Calculated properties

jimboite (manganese orthoborate) by PBEsol+U => strongest IR peak position 1237 cm⁻¹, integrated intensity of the strongest infrared absorption band 2525 km/mol, total IR intensity 8061 km/mol, largest ωLO among the polar modes 1359 cm⁻¹
Lu2Mo3O12 (lutetium molybdate) [C2/c, monoclinic] by DFT-r2SCAN => strongest IR peak position 673 cm⁻¹, integrated intensity of the strongest infrared absorption band 3425 km/mol, total IR intensity 15260 km/mol, largest ωLO among the polar modes 959 cm⁻¹